{"compound": "Mo2IrSi3", "space_group": "P4/mmm", "system": "+3% biaxial strain in the (110) plane", "method": "DFT-PBEsol", "cell volume per atom [Å³ per atom]": 13.8}
{"compound": "In7As2Sb5", "space_group": "R3m", "method": "DFT-PBEsol", "E_form [eV atom⁻¹]": -0.09}
{"compound": "ordered Hg0.75Zn0.25Se", "space_group": "I-42m", "method": "HISS", "cell volume per atom [Å³ per atom]": 27.1}
{"compound": "YZrCu2Ge2", "space_group": "P-6m2", "method": "PET-MAD-S 1.6 (machine-learned potential)", "remark": "without LO-TO splitting", "maximum zone-center phonon frequency (no LO-TO splitting) [1/cm]": 266}
{"compound": "SrZnOTe", "space_group": "Cmc21", "method": "DFT-PBEsol", "direction-averaged optical dielectric constant": 5.993, "directionally averaged long-wavelength refractive index": 2.448}
{"compound": "KCd2BO3BrCl", "space_group": "R3", "method": "DFT-HSE06", "cell volume per atom [Å³ per atom]": 25.8}
{"compound": "Eu4AgAs", "space_group": "Cmmm", "method": "HSE06+D3(BJ)", "net spin moment [μB/atom]": 4.96}
{"compound": "magnesium boronitride", "space_group": "P4/mmm", "method": "r2SCAN0", "calculated band gap [eV]": 2.31}
{"compound": "Zr4N", "space_group": "Cmmm", "method": "DFT-HSE06", "calculated band gap [eV]": 0.00}
{"compound": "Cd5SnS5Te", "space_group": "P3m1", "method": "DFT-r2SCAN", "cell volume per atom [Å³ per atom]": 22.5}
{"compound": "KNa2TlCl4", "space_group": "P2/m", "method": "PBEsol+D3", "calculated band gap [eV]": 3.59}
{"compound": "ordered Zr0.5Hf0.5O2", "space_group": "I41/a", "method": "DFT-PBEsol", "Voigt–Reuss–Hill shear modulus [GPa]": 77.30, "polycrystalline Young's modulus (Hill) [GPa]": 205.1, "single-crystal elastic constant C11 [GPa]": 485.5, "single-crystal elastic constant C12 [GPa]": 129.8, "single-crystal elastic constant C13 [GPa]": 67.87, "single-crystal elastic constant C33 [GPa]": 322.9}
{"compound": "ScAgGa", "space_group": "P-6m2", "system": "[1-100] axis strained uniaxially by +0.75%", "method": "HISS", "cell volume per atom [Å³ per atom]": 18.6}
{"compound": "Mg2SbN", "space_group": "R-3m", "method": "PET-OMat-S (machine-learned potential)", "E_form [eV atom⁻¹]": -0.56}
{"compound": "Ba2BiSbO6", "space_group": "R-3", "system": "+2% (0001) biaxial strain, out-of-plane dimension fixed", "method": "PBEsol+D3(BJ)", "elastic strain energy [meV per atom]": 11.67, "direction-averaged in-plane stress σip (positive for tension) [GPa]": 5.686}
{"compound": "ordered AlP0.5As0.5", "space_group": "R3m", "method": "SCAN", "hole effective mass (harmonic mean over directions) [m₀]": 0.304}
{"compound": "FeB-type MnB", "space_group": "Pnma", "system": "+2% biaxial strain in the (100) plane", "method": "PET-OMat-S (machine-learned potential)", "lowest ω_opt(Γ) (< 0 if imaginary) [1/cm]": 221.8}
{"compound": "Si4CGe3", "space_group": "Amm2", "system": "at 12 GPa", "method": "SCAN", "electronic DOS in a window of about ±0.2 eV centered on the Fermi energy [states/eV per atom]": 0.060}
{"compound": "2H-tungsten(IV) sulfide", "system": "[1-100] axis strained uniaxially by -1%", "method": "optB86b-vdW", "elastic strain energy [meV per atom]": 1.374, "uniaxial stress (tension positive) [GPa]": -2.379}
{"compound": "MoNi2Cu", "space_group": "P4/mmm", "system": "on the lattice of MoPt2Cu", "method": "DFT-HSE06", "electronic DOS in a window of about ±0.2 eV centered on the Fermi energy [states/eV per atom]": 0.455}
{"compound": "wurtzite zinc telluride", "system": "+1% biaxial strain parallel to (11-20)", "method": "DFT-HSE06", "strain along the (11-20) plane normal [%]": -0.690}
{"compound": "AuCuIn2O4", "space_group": "P-6m2", "method": "PET-MAD-S 1.6 (machine-learned potential)", "remark": "without LO-TO splitting", "maximum zone-center phonon frequency (no LO-TO splitting) [1/cm]": 698}
{"compound": "Ga2Al2PAs3", "space_group": "Amm2", "system": "using the Ga2Al2PSb3 cell parameters", "method": "DFT-HSE06", "calculated direct gap Eg,dir [eV]": 0.763}
{"compound": "LaNi2P2", "space_group": "I4/mmm", "system": "pressure: 6 GPa", "method": "vdW-DF2", "remark": "without LO-TO splitting", "maximum zone-center phonon frequency (no LO-TO splitting) [1/cm]": 289}
{"compound": "KNaLi2Se2", "space_group": "P4mm", "method": "DFT-PBEsol", "calculated band gap [eV]": 2.21}
{"compound": "HgGaAlTe4", "space_group": "I-4", "method": "r2SCAN+D3(BJ)", "direction-averaged optical dielectric constant": 8.979, "directionally averaged long-wavelength refractive index": 2.997}
{"compound": "V2SiMoC4", "space_group": "P3m1", "method": "mBEEF", "cell volume per atom [Å³ per atom]": 11.5}
{"compound": "Na6OSe2", "space_group": "P-3m1", "system": "using the Na6OTe2 cell parameters", "method": "DFT-PBEsol", "calculated band gap [eV]": 1.05}
{"compound": "silicon(IV) selenide", "space_group": "P41212", "method": "SCAN", "electronic DOS in a window of about ±0.4 eV centered on the Fermi energy [states/eV per atom]": 0.111}
{"compound": "InGa3P4", "space_group": "Pm", "method": "MGGAC", "calculated band gap [eV]": 2.03}
{"compound": "Ni2CuSi", "space_group": "I4/mmm", "method": "PET-OMat-S (machine-learned potential)", "lowest ω_opt(Γ) (< 0 if imaginary) [1/cm]": 158.8}
{"compound": "Zn6S3Se2Te", "space_group": "P31m", "method": "AM05+U", "hole effective mass (harmonic mean over directions) [m₀]": 0.339}